First-principles data

* α-cristobalite SiO2(101) with a single-silanol density of 4.9 nm⁻², band of the Si-O stretch of OH bonded to Si (one mode per cell) at the reacting site after the step O-H* + Hf(NEt2)4 → O-Hf(NEt2)3* + HNEt2, cell area 1.6 nm²: PBEsol (remark: the product may have lower forms) mean bond distance of the stretching bonds 1.613 Å